Calculated properties

(10-10) Cu3Ag2Co surface (P-3m1), 9.2 Å film
functional: r2SCAN meta-GGA
surface energy: 1.16 J/m2

Zn2InAl2 (I4/mmm), (100) surface, 9.9 Å film
functional: HSE06 hybrid DFT
remark: doubtful: it includes the strain energy of another functional's geometry
surface energy: 0.90 J/m2

(100) Ni6Pd2Fe surface (C2/m), 10.2 Å film
functional: PET-OMat-S (machine-learned potential)
surface energy: 2.38 J/m2

(110) CaSrBa2 surface (F-43m), 6.6 Å film
functional: r2SCAN meta-GGA
surface energy: 0.36 J/m2

MgGaAs (C2), (001) surface, 15.0 Å film
functional: WC
remark: doubtful: it includes the strain energy of another functional's geometry
surface energy: 0.42 J/m2

(001) BiAuAs surface (P213), 13.1 Å film
functional: BLYP
remark: doubtful: it includes the strain energy of another functional's geometry
surface energy: 0.13 J/m2

(0001) Ga2Zn2Pt2Sc surface (R-3m), 20.7 Å film
functional: r2SCAN meta-GGA
surface energy: 1.31 J/m2

(001) Ni2PdP surface (Cmcm), 9.7 Å film
functional: SCAN+rVV10
remark: doubtful: it includes the strain energy of another functional's geometry
surface energy: 2.32 J/m2

(11-20) PdCo4 surface (R-3m), 7.6 Å film
functional: DFT (PBEsol)
surface energy: 2.36 J/m2

BaAgSbSe3 (P21/m), (001) surface, 9.0 Å film
functional: DFT (PBEsol)
surface energy: 0.34 J/m2

(100) Al4GaAsSb4 surface (Imm2), 8.6 Å film
functional: vdW-DF3-opt1
remark: doubtful: it includes the strain energy of another functional's geometry
surface energy: 0.69 J/m2

Pt4AuCu (P4/mmm), (110) surface, 9.8 Å film
functional: PET-OMat-S (machine-learned potential)
surface energy: 1.67 J/m2

Sc4GeTe4 (C2/m), (110) surface, 15.1 Å film
functional: PET-MAD-S 1.6 (machine-learned potential)
surface energy: 1.03 J/m2

(110) ZnAu2Mg3 surface (P4/mmm), 11.7 Å film
functional: r2SCAN meta-GGA
surface energy: 0.86 J/m2

strontium metasilicate (SrSiO3) (Pna21), (010)-oriented surface, 11.3 Å film
functional: r2SCAN meta-GGA
surface energy: 0.63 J/m2

(010) Ag5IrSc6 surface (Cmmm), 7.1 Å film
functional: r²SCAN+D3(BJ)+SOC
remark: doubtful: it includes the strain energy of another functional's geometry
surface energy: 1.49 J/m2

Ru3RhAl4 (P4/mmm), (110) surface, 8.4 Å film
functional: DFT (PBEsol)
surface energy: 2.50 J/m2

(110) Ir2Sc3Mg surface (P4/mmm), 4.4 Å film
functional: r²SCAN+SOC
remark: doubtful: it includes the strain energy of another functional's geometry
surface energy: 1.37 J/m2

(11-20) Ca4N2BrI surface (R-3m), 7.4 Å film
functional: r²SCAN+rVV10+SOC
remark: doubtful: it includes the strain energy of another functional's geometry
surface energy: 0.86 J/m2

(001) ULiN2 surface (I41/amd), 11.0 Å film
functional: r2SCAN meta-GGA
surface energy: 0.84 J/m2

(010) ZnCd2Se3 surface (Imm2), 6.3 Å film
functional: r2SCAN meta-GGA
surface energy: 0.42 J/m2

(100) CrWB surface (Immm), 7.6 Å film
functional: PET-OMat-S (machine-learned potential)
surface energy: 3.91 J/m2

(10-10) Zn2CuY3Mg3 surface (P-62m), 12.8 Å film
functional: HISS
remark: doubtful: it includes the strain energy of another functional's geometry
surface energy: 1.33 J/m2

PtNi2Al3 (P-3m1), (10-10) surface, 10.8 Å film
functional: DFT (PBEsol)
surface energy: 1.95 J/m2

(001) SnZnY2 surface (P21/m), 7.9 Å film
functional: r2SCAN meta-GGA
surface energy: 1.32 J/m2

TiTe (Pnma), (001) surface, 10.0 Å film
functional: r2SCAN meta-GGA
surface energy: 0.83 J/m2

(010) Cr2ScTe4 surface (C2/m), 9.9 Å film
functional: r2SCAN meta-GGA
surface energy: 0.60 J/m2

(110) L21 AlTiZr2 surface, 7.2 Å film
functional: HSEsol
remark: doubtful: it includes the strain energy of another functional's geometry
surface energy: 1.94 J/m2

ZrNbCAs (P-3m1), (11-20) surface, 6.7 Å film
functional: DFT (PBEsol)
surface energy: 2.45 J/m2

(11-20) GaCuAu2Sc4 surface (R-3m), 4.7 Å film
functional: HSE06 hybrid DFT
remark: doubtful: it includes the strain energy of another functional's geometry
surface energy: 1.26 J/m2

Hf2TiSiC4 (P3m1), (11-20) surface, 5.1 Å film
functional: HSE06 hybrid DFT
surface energy: 1.82 J/m2

(100) InRh2La2 surface (P4/mbm), 7.6 Å film
functional: HSE12
remark: doubtful: it includes the strain energy of another functional's geometry
surface energy: 0.92 J/m2